With revPBE, we obtain for a sheet of InSb3S3Te3 (remark: doubtful) an EA of 4.72 eV.
With DFT-PBE, we obtain for a neutral Mg vacancy (site 1 of 2) in Mg3ZnO4 (R-3m) (32-atom cell) an average outward movement of the atoms coordinating the defect site of 0.132 angstrom and a maximum change in position of a host atom of 0.162 angstrom.
Calculations on N2 Si1 Zn1 (P3m1) with PW91 yield a harmonic mean of the directional hole effective masses of 0.650 mₑ.
Calculations on B1 TaC with DFT-r2SCAN (remark: doubtful: it includes the strain energy of another functional's geometry) yield a formation energy per atom of -0.73 eV atom⁻¹. Experiment gives it a formation enthalpy of -143.6 kJ/mol (298 K).
With HSE03, we obtain for a neutral Hf-on-Zr antisite in a sheet of HfZrSe4 (24-atom cell) an EA of 4.89 eV.
Calculations on N-site P (next to 2 Hf and 4 Ti) in Hf1 N2 Ti1 (P4/mmm) (12.5% P doping) with DFT-PBEsol yield an electronic DOS in a window of about ±0.4 eV centered on the Fermi energy of 0.300 states/eV per atom.
Calculations on neutral antisite Li on the Sb sublattice in Li1 Pd2 Sb1 (Fm-3m) (32 atoms per supercell) with DFT-PBEsol yield an electronic DOS in a window of about ±0.4 eV centered on the Fermi energy of 0.420 states/eV per atom.
With DFT-PBE, we obtain for In4 P1 Sb3 (P-43m) a Voigt–Reuss–Hill shear modulus of 20.20 GPa, a VRH Young's modulus of 51.99 GPa, a highest Γ-point phonon frequency of the simulation cell of 257.7 1/cm, an energy relative to the composition-weighted average of InSb and InP in their F-43m forms of 34.63 meV per atom, a ν_VRH of 0.287 and a Vickers hardness predicted by an empirical model of 3.050 GPa.
With DFT-PBEsol, we obtain for the (10-10) facet of Hf1 N3 Zr2 (P-3m1) (d_slab = 11.1 Å) an electronic DOS in a window of about ±0.2 eV centered on the Fermi energy of 0.366 states/eV per atom.
Calculations on Ti-site Ta in O6 Pb1 Sr1 Ti2 (P4mm) (12.5% Ta doping) with vdW-DF-C09 (remark: doubtful) yield a M_tot per cell of 0.037 μB and a largest single-site spin moment (m_max) of 0.006 μB.
Calculations on a neutral vacant C site (next to 3 Ta and 3 Zr) in C3 Ta2 Zr1 (P-3m1) (24 atoms per supercell, pure elements as reference) with r²SCAN+SOC (remark: doubtful: it includes the strain energy of another functional's geometry) yield a formation enthalpy of 1.33 eV.
Calculations on Al-site In (site 1 of 2) in Al4 C5 Hf2 (R-3m) (25% In doping) with DFT-PBE yield a unit-cell edge length a of 3.373 angstrom, a lattice parameter c of 42.29 angstrom, a mean dopant–neighbour distance over the 4 closest atoms of 2.284 angstrom and a relative variation of the volume per atom of 5.901 %.
Calculations on the (100) facet of Ge1 O4 Sn1 (Cmmm) (d_slab = 12.9 Å) with DFT-PBEsol yield an average nearest-neighbor distance of 1.909 angstrom, a height difference between the highest and lowest nuclei in the film of 12.57 angstrom and a minimum distance between any two atoms of 1.798 angstrom.
With DFT (LDA), we obtain for a sheet of HfZrS4 (C2/m) (2 layers) an E_vac − E_VBM of 6.57 eV.
Calculations on Bi3 K1 S6 Tl2 (C2/m) with DFT-r2SCAN yield a density of 6.423 g cm⁻³, an average nearest-neighbor distance of 2.930 angstrom, a unit-cell edge length a of 7.140 angstrom, a lattice constant b of 12.37 angstrom, a lattice parameter c of 7.793 angstrom and a cell angle beta (conventional cell) of 107.8 °.
With PET-OMat-S (machine-learned potential), we obtain for Ca substituting for Ba in BaH2 (Pnma) (1 in 8) an energy of substitution of 0.16 eV.